Computed values

triclinic Hf<sub>15</sub>SiO<sub>32</sub> in #1, gap: HSE06, wavelength: 589, thickness: 500 | r²SCAN with independent particles and HSE06's gap, at long wavelengths | long-wave refractive index by independent particles 2.05 | long-wave birefringence by independent particles 0.060
tetragonal Al<sub>2</sub>GeTe in #122, gap: HSE06, wavelength: 589, thickness: 500 | r²SCAN with independent particles and HSE06's gap, at long wavelengths | long-wave refractive index by independent particles 3.12 | long-wave birefringence by independent particles 0.021
wolframite-type scandium orthotantalate in #13, gap: HSE06, wavelength: 265, thickness: 500 | r²SCAN with independent particles and HSE06's gap, at long wavelengths | long-wave refractive index by independent particles 2.08 | long-wave birefringence by independent particles 0.081